Computed values

| compound | space group | method | remark | net spin moment [μ_B/atom] |
|---|---|---|---|---|
| magnesium mercury selenide (MgHg2Se3) | Imm2 | DFT (r2SCAN) | - | 0.00 |
| calcium platinum germanide (CaPtGe2) | Immm | DFT (r2SCAN) | - | 0.00 |
| Ge5Te6 | P-3m1 | r2SCAN+rVV10 | - | 0.00 |
| zinc platinum oxide (ZnPt3O6) | Cmmm | hybrid DFT (HSE06) | - | 0.00 |
| Kurrol's salt (NaO3P) | P2_1/c | DFT (r2SCAN) | - | 0.00 |
| KCuTiSe3 | Cmcm | DFT (r2SCAN) | - | 0.00 |
| strontium copper arsenide (SrCu3As2) | C2/m | DFT (r2SCAN) | - | 0.00 |
| Bi2OS2 | P4/nmm | HSE06+D3 | - | 0.00 |
| strontium thulium ruthenium oxide (Sr2TmRuO6) | P2_1/c | DFT (r2SCAN) | 4f moments left out | 0.00 |
| Al2SSe2 | Cc | DFT (r2SCAN) | - | 0.00 |
| BaC4O4 | I4/mcm | HSEsol | - | 0.00 |
| B2 LuZn | Pm-3m | DFT (r2SCAN) | - | 0.00 |
| yttrium carbide (Y3C) | C2/m | rev-vdW-DF2 | - | 0.00 |
| La2In3Ge3 | Pmmm | DFT (r2SCAN) | - | 0.00 |
| ClKMoO5P | P4/nmm | r2SCAN+U | - | 0.00 |
| potassium indium bromide (KInBr4) | Pnna | hybrid DFT (HSE06) | - | 0.00 |
| manganese gallium oxide (MnGa2O4) | Imma | r2SCAN+U | - | 0.00 |
| Ho4Ir3 intermetallic | R-3m | r2SCAN+D4 | 4f moments left out | 0.00 |
| As2S2Te | C2/m | r2SCAN+rVV10 | - | 0.00 |
| K4MgF6 | R-3c | r2SCAN+rVV10 | - | 0.00 |
| ScTaGe | P4/nmm | r2SCAN+rVV10 | - | 0.19 |
| barium cerium oxide (BaCeO3) | Pnma | hybrid DFT (HSE06) | - | 0.00 |
| titanium tin oxide (Ti3SnO8) | Immm | r2SCAN+rVV10 | - | 0.00 |
| Pd4Au3 | Immm | DFT-PBEsol | - | 0.00 |